amorphous Al₂O₃–crystalline WZrN₂ interface, interfacial oxygen 2 nm⁻²; r2SCAN with HSE06 band edges (remark: a learned potential made the glass; doubtful); hole barrier 3.285 eV
Fd-3m La2Zr2O7(110) on P63mc MgTe(11-20); r2SCAN+rVV10; work of separation 0.63 J/m²; shortest distance across 1.91 Å; interface dipole -1.42 eV
Im-3m Ta(100) on P21/c GeS2(001); r2SCAN+rVV10 (remark: this method failed a lab check: work of separation); work of separation 3.73 J/m²
interface of GaAs with Al₀.₆₂₅Ga₀.₃₇₅As₀.₇₅P₀.₂₅ (substrate: GaAs(001)); HSE06 + SOC; electron barrier from the first layer into the second 0.164 eV; hole barrier from the first layer into the second 0.446 eV; calculated first layer's gap 1.304 eV; calculated second layer's gap 1.914 eV
I4̄2d ZnGeAs₂(110)/P4̄m2 InGaP₂(112) [zincblende (110)], lattice match 2; HSE06 (remark: not checked against measurements); valence offset (film less substrate) 0.45 eV; conduction offset (film less substrate) -0.30 eV
amorphous SiO₂–RuSn interface; r2SCAN with HSE06 band edges (remark: a learned potential made the glass; doubtful); hole barrier 4.868 eV
amorphous Zr₀.₆La₀.₄O₁.₈ on a Ga₂AsSb substrate; r2SCAN with hybrid band edges (remark: a learned potential made the glass; this method failed its lab check); electron barrier 2.282 eV; hole barrier 2.845 eV
Pt substituting for Ti at the TiSi(111)/Si(001) interface, areal density 1.12 × 10¹⁴ cm⁻²; HSE06 (remark: another sort of site lies lower; a nearly equal site gives another shift; an idealized interface; the same calculation in r2SCAN failed its lab check); energy relative to the main interface site (in place of Si, in the first atomic layer of Si) -0.99 eV; energy relative to the main interface site (in place of Ti, in the second atomic layer of TiSi) 0.00 eV; energy relative to the main interface site (in place of Ti, in the interior of TiSi) 1.02 eV
Pd₃B/Ga₂AsSb(001) Schottky junction; r2SCAN; interface energy -0.06 J/m²
Cu with Sn in solid solution; r2SCAN; slope of the stacking-fault energy -6.475 mJ/m² per at.%; stacking-fault energy of the pure metal 51.074 mJ/m²; volume added per dissolved atom 10.581 Å³
F4̄3m BeS(110)/R3̄ CaPtF₆(011̄2) junction; r2SCAN+rVV10; work of separation 0.62 J/m²; shortest distance across 1.57 Å; interface dipole 0.74 eV
Bi_(Ge,Si) at the PtSi(110)/Si₀.₅Ge₀.₅(111) interface, areal density 1.25 × 10¹⁴ cm⁻²; r2SCAN (remark: a lone dopant may differ; an idealized interface; this method failed its lab check); energy relative to the main interface site (in place of Ge, in the first atomic layer of Si0.5Ge0.5) 0.00 eV; energy relative to the main interface site (in place of Si, in the first atomic layer of Si0.5Ge0.5) 0.07 eV; energy relative to the main interface site (in place of Si, in the interior of PtSi) 2.02 eV
Amm2 BaTiO₃(010)/P31c Si₃N₄(101̄0); r2SCAN+rVV10 with HSE06 band edges; valence offset (film less substrate) -1.90 eV; conduction offset (film less substrate) -4.53 eV
interface of AlAs₁₋ₓPₓ (x = 0.625) with GaAs₁₋ₓPₓ (x = 0.4375) (substrate: GaP₀.₈₁₂₅Sb₀.₁₈₇₅(001)); HSE06 + SOC; electron barrier from the first layer into the second 0.533 eV; hole barrier from the first layer into the second -0.666 eV; calculated first layer's gap 2.046 eV; calculated second layer's gap 1.912 eV
P4/mmm TiAlN2(001) [rock salt (100)] on R-3m Bi4Te3(10-11); r2SCAN+rVV10 (remark: this method failed a lab check: work of separation); work of separation 1.26 J/m²
amorphous HfO₂–MgZr interface; r2SCAN with HSE06 band edges (remark: a learned potential made the glass; doubtful); hole barrier 4.543 eV
amorphous ZrO₂–largely disordered CdHf interface, interfacial oxygen 2 nm⁻²; r2SCAN with HSE06 band edges (remark: a learned potential made the glass; doubtful); hole barrier 4.346 eV
Pm3̄m LaMg(100)/P6/mmm MgB₂(101̄1) junction; r2SCAN+rVV10; work of separation 2.17 J/m²; shortest distance across 2.56 Å; contact potential -1.09 eV
Pm3̄m YAg(110)/P4₂/mnm MgSb₂O₆(001) junction; r2SCAN+rVV10 (remark: this method failed a lab check: work of separation); work of separation 4.92 J/m²
P4₂/mnm SnO₂(110)/P4̄2₁m BaTe₃(100) junction; r2SCAN+rVV10; work of separation 0.75 J/m²; shortest distance across 1.97 Å; interface dipole 0.90 eV
crystalline V3TiN4 on amorphous ZrO2 with 4.5 O/nm² between them; r2SCAN (remark: a learned potential made the glass; this method failed its lab check); effective work function 4.989 eV
LaPt₅/4H-SiC(0001̄) Schottky junction; r2SCAN with HSE06 band edges (remark: this method failed its lab check); electron barrier 1.22 eV; hole barrier 1.92 eV
amorphous HfO₂–crystalline Nb₃Al interface, interfacial oxygen 7 nm⁻²; r2SCAN (remark: a learned potential made the glass; this method failed its lab check); effective work function 3.933 eV
amorphous Y₀.₈Ta₀.₂O₁.₇ on a GaN substrate; r2SCAN with hybrid band edges (remark: a learned potential made the glass); hole barrier 1.203 eV
V2AlC on AlP(110); r2SCAN; interface energy 0.92 J/m²
Tl(0001) bonded to YVO₄(110) (zircon type); r2SCAN+rVV10 (remark: this method failed a lab check: a work of adhesion's change between two substrates); work of separation 0.40 J/m²; work of adhesion (at most twice the metal's surface energy) 0.40 J/m²; contact angle 99 degrees
TaNi₂Ga/AlN(0001) Schottky junction; r2SCAN; interface energy 2.24 J/m²
amorphous HfO₂–CdPt interface; r2SCAN (remark: a learned potential made the glass); work function of the parted electrode 4.098 eV; unrelaxed work of separation 1.176 J/m²
CaSi/Si(110) Schottky junction, with Ga segregation; r2SCAN; interface energy 0.58 J/m²
In in place of Si at the interface of TiSi(010) on Si(110), 1.59×10¹⁴ per cm²; HSE06 (remark: the contact is strongly strained; an idealized interface; the same calculation in r2SCAN failed its lab check); energy relative to the main interface site (in place of Si, in the interior of Si) 1.77 eV; energy relative to the main interface site (in place of Si, in the third atomic layer of Si) 1.29 eV; energy relative to the main interface site (in place of Si, in the first atomic layer of Si) 0.00 eV; energy relative to the main interface site (in place of Si, in the interior of TiSi) 2.67 eV
P6/mmm TiB₂(101̄1)/F4̄3m GaSb(110) junction; r2SCAN+rVV10 (remark: this method failed a lab check: work of separation); work of separation 1.61 J/m²
I4/mcm Ba₃SiO₅(112)/R3̄ MgTiO₃(101̄4); r2SCAN+rVV10 with HSE06 band edges; valence offset (film less substrate) 3.82 eV; conduction offset (film less substrate) 3.49 eV